Computed values

Q: What does HSE06 on r2SCAN geometries give for a Zn atom (bonded to 4 O; 3.95 Å from the defect) at an O vacancy (charge 0; the missing O was bonded to 2 In and 2 Zn; nearest metals Zn at 1.7 Å, In at 1.9 Å, In at 2.1 Å, Zn at 2.6 Å and Zn at 3.2 Å) in amorphous InGaZnO4 (cooled at 270 K/ps) (remark: such values missed their lab check; a learned potential made the glass)?
A: The ⁶⁷Zn quadrupole coupling constant (C_Q) is 31.0 MHz.

Q: What does RPBE//rev-vdW-DF2 give for AlF2 on Mo(110) (remark: the same calculation in rev-vdW-DF2 missed its lab check)?
A: The formation energy E_f with respect to solid aluminum and gaseous HF and H2 is -3.40 eV.

Q: What does r2SCAN+rVV10//rev-vdW-DF2 give for the reaction tmm* → CH2C(CH)CH2* + H* on Ru(10-11) (tmm: trimethylenemethane) (remark: not checked against measurements)?
A: The reaction energy with each species adsorbed separately is -0.21 eV.

Task: estimate the r²SCAN result for wurtzite-type GaN with zinc substituted on 8.33% and titanium on 8.33% of the cation sites ((0001) film, ε_xx = ε_yy = +2%, single SQS cell (Ga40Zn4Ti4N48)) (remark: not checked against measurements).
Answer: longitudinal acoustic velocity along c (open circuit) 7.54 km/s

Task: estimate the harmonic transition-state theory on rev-vdW-DF2 result for HCHO* → HCO* + H* on the Si-terminated NbSi2(10-12) surface (remark: this method missed its lab check on barriers; the surface itself rearranges).
Answer: lg(k_fwd/s⁻¹) at 200 °C 2.9, lg(k_fwd/s⁻¹) at 300 °C 4.7, lg(k_fwd/s⁻¹) at 400 °C 6.0, log10(k_rev/s⁻¹) at 300 °C, per site at unit coverages 5.8 and log10 of the fraction of gas-phase collisions with the surface that lead to reaction at 300 °C 0.0

Task: estimate the PBEsol ΔSCF on r2SCAN+rVV10 geometries result for a C atom (bonded to H and 2 C; one of 3 alike) of intact adsorbed pyridine on dried amorphous SiO2, with strained, exposed Si and 1.4 free OH per nm² (coverage 0.69 per nm²) (remark: its lab check passed, but had no case like this; one small patch, and a learned potential made the glass; the surface is metastable, as it has a lower form; less sure, as electrons probably drifted into a level that the hole pulls down).
Answer: C 1s XPS binding energy referred to the vacuum level of the surface before adsorption and calibrated to a single measured peak 292.00 eV

Q: What does DD-PBE0 on HSE06 geometries give for the point defect Co_Si in 4H-SiC (P6_3mc, hexagonal) (4H polytype, charge 0, spin 1/2, on the hexagonal site of Si, about Cs symmetry, nucleus: Co with 4 C at 1.92 to 1.96 Å, part of the defect and with the most spin) (remark: transition-metal guests' couplings missed their lab check; may be spin-contaminated; the orbital term is left out, and may be large)?
A: The isotropic hyperfine coupling constant of ⁵⁹Co is -73.4 MHz and the ⁵⁹Co dipolar hyperfine term A_dip (A_∥ = A_iso + 2A_dip) is 123 MHz.

Task: estimate the r²SCAN result for Ru at the Σ11 (113)[1-10] symmetric tilt grain boundary of fcc Rh (replacing Rh at the most compressed boundary site, coverage of one solute atom per 0.84 nm²) (remark: this method missed its lab check).
Answer: ΔE_seg (bulk Rh substitutional reference, negative = exothermic segregation) -0.01 eV